Calculations on the Sb_Te defect in Ga₂S₂Te (I4₁md, #109) (1 in every 8 substituted) with HSE06 yield a length of lattice vector a of 7.160 Å, a cell parameter along the c axis of 10.29 Å, a mean distance between the dopant and its 2 nearest neighbours of 2.629 Å and a change in average atomic volume of -0.034 %.
Calculations on ScHf₂ZrN₄ (scandium hafnium zirconium nitride) (P2/m, #10) with r²SCAN yield a length of lattice vector a of 5.546 Å, a cell parameter along the b axis of 3.204 Å and a cell parameter along the c axis of 5.557 Å.
With r2SCAN+rVV10, we obtain for the Ag_Ge defect (site 4 of 4) in ordered GeS₀.₂₅Se₀.₇₅ (P2₁, #4) (1 in every 16 substituted) a length of lattice vector a of 7.456 Å, a cell parameter along the b axis of 4.501 Å, a cell parameter along the c axis of 11.36 Å, a mean distance between the dopant and its 3 nearest neighbours of 2.726 Å and a change in average atomic volume of -1.004 %.
With HSE06+D3, we obtain for Zr₂SnS₆ (zirconium tin sulfide) (P3̄m1, #164) a length of lattice vector a of 3.657 Å and a cell parameter along the c axis of 18.09 Å.
With r²SCAN, we obtain for the O_N defect (site 1 of 3) in BaHfWN₄ (barium hafnium tungsten nitride) (P2₁/m, #11) (1 in every 16 substituted) a length of lattice vector a of 5.764 Å, a cell parameter along the b axis of 5.876 Å, a cell parameter along the c axis of 7.358 Å, an average distance from the dopant atom to the nearest neighboring atom of 1.847 Å and a change in average atomic volume of 0.163 %.
With rVV10, we obtain for the Cl_S defect in 1T-VS₂ (1 in every 18 substituted) a length of lattice vector a of 3.254 Å, a cell parameter along the c axis of 5.811 Å, a mean distance between the dopant and its 3 nearest neighbours of 2.564 Å and a change in average atomic volume of 0.570 %.
Calculations on Pb substituting for P in NaInP (C2/m) (1 in 12) with r²SCAN yield a length of lattice vector a of 10.39 Å, a cell parameter along the b axis of 4.180 Å, a cell parameter along the c axis of 7.262 Å, a mean distance between the dopant and its 7 nearest neighbours of 3.041 Å and a change in average atomic volume of 2.200 %.
With r²SCAN, we obtain for the Sc_Ti defect in TiMoGe₄ (titanium molybdenum germanide) (C2/m, #12) (1 in every 6 substituted) a length of lattice vector a of 9.022 Å, a cell parameter along the b axis of 3.321 Å, a cell parameter along the c axis of 6.756 Å, a mean distance between the dopant and its 10 nearest neighbours of 2.811 Å and a change in average atomic volume of 1.277 %.
Calculations on the Mo_W defect (site 4 of 4) in NbW₇ intermetallic (P4/mmm, #123) (1 in every 28 substituted) with r²SCAN yield a length of lattice vector a of 4.500 Å, a cell parameter along the c axis of 6.365 Å, a mean distance between the dopant and its 8 nearest neighbours of 2.753 Å and a change in average atomic volume of -0.045 %.
With r²SCAN, we obtain for WMoSi₄C₆ (P3m1, #156) a length of lattice vector a of 3.096 Å and a cell parameter along the c axis of 16.17 Å.
Calculations on the Fe_Co defect (site 6 of 6) in Co₃Pd₂ intermetallic (P3m1, #156) (x_Fe = 5.56%) with PBEsol yield a length of lattice vector a of 2.617 Å, a cell parameter along the c axis of 20.80 Å, a mean distance between the dopant and its 12 nearest neighbours of 2.617 Å and a change in average atomic volume of 0.271 %.
With r²SCAN, we obtain for ordered AlAs₀.₆Sb₀.₄ (R3m, #160) a length of lattice vector a of 4.154 Å and a cell parameter along the c axis of 51.02 Å.
With r²SCAN, we obtain for Ni2CuAl4 (Amm2) a length of lattice vector a of 2.952 Å, a cell parameter along the b axis of 2.749 Å, a cell parameter along the c axis of 22.61 Å, a density ρ of 5.227 g/cm^3, an average nearest-neighbor distance ⟨dNN⟩ of 2.490 Å and a minimum nearest-neighbour distance of 2.457 Å.
Calculations on WRuNi₂Si₅ (tungsten ruthenium nickel silicide) (C2, #5) with r²SCAN yield a length of lattice vector a of 5.547 Å, a cell parameter along the b axis of 16.60 Å, a cell parameter along the c axis of 3.887 Å, a density ρ of 7.054 g/cm^3, an average nearest-neighbor distance ⟨dNN⟩ of 2.367 Å and an avg. distance from W to its 10 NNs of 2.647 Å.
With r²SCAN, we obtain for S substituting for Br (2-fold site) in Rb2NaScBr6 (I4/m) (1 in 30) a length of lattice vector a of 7.668 Å, a cell parameter along the c axis of 11.16 Å, a mean distance between the dopant and its 2 nearest neighbours of 2.693 Å and a change in average atomic volume of -0.156 %.
With r²SCAN, we obtain for P substituting for Ge in pyrite-type GeN2 (Pa-3) (1 in 8) a length of lattice vector a of 4.688 Å, a mean distance between the dopant and its 6 nearest neighbours of 1.998 Å and a change in average atomic volume of 0.332 %.